Q: What does LAK + Landauer transport give for Ru at the Σ3(112)[1-10] symmetric tilt GB in fcc Cu (substitutional solute on the Cu site, 3.19 atoms nm⁻²) (remark: the same calculation in r2SCAN missed its lab check on pure metals' clean boundaries; may not be converged)?
A: The increase in resistance-area product over the clean boundary is 0.477 fΩ m², the specific resistance (resistance × area) is 0.586 fΩ m², the mean probability of electron backscattering at the interface is 39.7 % and the area-normalized Landauer conductance is 0.6775 ×10¹⁵ S/m².

Q: What does transition-state theory on r²SCAN+rVV10 give for the reaction Si-O + NH3 → Si-NH2 + H-O of one molecule with one Si-O bond in Al2SiO5 (amorphous) (single representative site, bond length 1.57 Å, bond angle 162° at the leaving O, nearest neighbors 4 O for the attacked Si and 1 Si and 1 Al for the leaving O) (remark: not checked against measurements; a learned potential made the glass; other bonds change too; the search is unsure in glasses with a metal; the attacked bond doesn't fully break; no tunnelling or back reaction)?
A: The log₁₀ of the pseudo-first-order rate constant per bond in s⁻¹, in equilibrium with gas at 1 bar and 400 °C is -15.1 and the log₁₀ of the pseudo-first-order rate constant per bond in s⁻¹, in equilibrium with gas at 1 bar and 900 °C is -4.3.